Calculations on fcc Au Σ11 (113)[1-10] symmetric tilt grain boundary containing C solute (most stable site, one solute atom per 0.71 nm²) with r2SCAN meta-GGA yield a shortest C-Au distance from the solute of 2.07 Å, a Bader charge of the C solute of -0.43 e and a Voronoi volume of the C solute of 11.9 Å³.